DFT results

At the HSE06-D3(BJ)//r2SCAN+rVV10 level, the reaction O-H* + AlCl3 → O-AlCl2* + HCl (first ligand exchange) on α-cristobalite SiO2(101) terminated by 4.9 non-geminal single silanol groups per nm² (lateral cell area of 1.63 nm²) (remark: r2SCAN+rVV10 missed its lab check on barriers; a lower path may exist) shows an activation energy with respect to the adsorbed reactant of 0.62 eV, an apparent activation energy (TS relative to the separated reactants) of -1.14 eV, a barrier for the back reaction of the adsorbed products of 0.56 eV and an overall energy barrier including desorption (largest rise from any state to a later one) of 0.63 eV.
According to ωB97M-V//r2SCAN+rVV10, the reaction O-H* + MgCp2 → O-Mg(C5H5)* + CpH (first ligand exchange) on hydroxylated α-Al2O3 substrate, (0001) face, bridging OH site density 15.3 nm⁻² (lateral cell area of 1.37 nm²) (remark: r2SCAN+rVV10 missed its lab check on barriers; a higher saddle may lie on the way) has an activation energy with respect to the adsorbed reactant of 0.70 eV, an apparent activation energy (TS relative to the separated reactants) of -0.41 eV, an activation energy of the reverse reaction starting from an intermediate of 0.85 eV and an overall energy barrier including desorption (largest rise from any state to a later one) of 0.91 eV.
According to HSE06-D3(BJ)//r2SCAN+rVV10, the reaction Si3H8(g) → Si3H7* + H* (dissociative adsorption) at neighbouring atoms of two dimers in one row (bare Si and bare Si) on clean Si(001)-(2×1) (lateral cell area of 2.36 nm²) (remark: r2SCAN+rVV10 missed its lab check on barriers) has an activation energy with respect to the adsorbed reactant of 0.32 eV, an apparent activation energy (TS relative to the separated reactants) of -0.72 eV and an overall energy barrier (largest rise from any state to a later one) of 0.32 eV.
At the optB88-vdW//r2SCAN+rVV10 level, the reaction O-H* + HfCpCl3 → O-HfCl3* + CpH (HfCpCl3 = trichloro(cyclopentadienyl)hafnium) on β-Si3N4(0001) with mixed OH/NH termination (6.0 and 6.0 groups per nm², respectively) (slab cell with a surface area of 1.50 nm²) (remark: r2SCAN+rVV10 missed its lab check on barriers; includes a surface proton's move; the slab has a lower form) shows an energy barrier with respect to the adsorbed state of 1.66 eV.
According to rev-vdW-DF2//r2SCAN+rVV10, the ligand transfer F* + Ga(NMe2)3 → NMe2* + GaF(NMe2)2, which hands NMe2 to a top Hf atom (originally bonded to 5 F and 1 O) on a-HfO2 with 6.7 F/nm² (A = 1.19 nm² per surface cell) (remark: r2SCAN+rVV10 missed its lab check on barriers; a higher saddle may lie on the way; a lower path may exist; one patch of a glass that a learned potential made; the surface is metastable, as it has a lower form) has a reaction barrier with respect to the adsorbed reactant of 1.75 eV, an energy of the transition state relative to the isolated reactants of -0.27 eV and an E_TS − E_products(ads) of 0.47 eV.
According to rev-vdW-DF2//r2SCAN+rVV10, the etch step (*Si)Si(OH)3 + H2O(g) + H2O(g) → *SiH + H2O(g) + Si(OH)4(g) (H2O breaking the last Si-Si back bond, with a second H2O as the proton's relay; once the site has reacted with 2 H2O) on Si0.5Ge0.5(100)-(2×1), with one H on each dimer atom (at the Si that starts bonded to O at 1.63, O at 1.64, O at 1.65 and Si at 2.36 Å, whose 2.36 Å bond breaks, 1.22 nm² cell) (remark: r2SCAN+rVV10 missed its lab check on barriers; one random arrangement of the alloy) has a reaction barrier measured from the adsorbed initial state of 1.04 eV and an E(TS) − E(separated reactants) of 0.06 eV.